DFT results

We ran DFT (r2SCAN) on Pt2Mg3Ag3 [R-3m] (1 + 1 superlattice) and found that its mass per unit volume is 9.774 g/cm^3, its average nearest-neighbor distance is 2.833 angstrom, its lattice parameter a is 5.816 angstrom, its lattice constant c is 13.69 angstrom, its average nearest-neighbor distance around Ag (CN = 12) is 2.870 angstrom and its average nearest-neighbor distance around Mg (CN = 12) is 2.870 angstrom.
We ran r2SCAN+D3(BJ) on HfVSe4 [P-3m1] (1 + 1 superlattice) and found that its net spin moment is 0.18 μB/atom.
We ran DFT (r2SCAN) on Cu1 La1 Pt1 Zn2 [P4/nmm] and found that its ΔH_f is -0.59 eV atom⁻¹.
We ran DFT (LDA) on S1 Ta2 [P4/nmm] and found that its electronic DOS in a window of about ±0.4 eV centered on the Fermi energy is 0.517 states/eV per atom.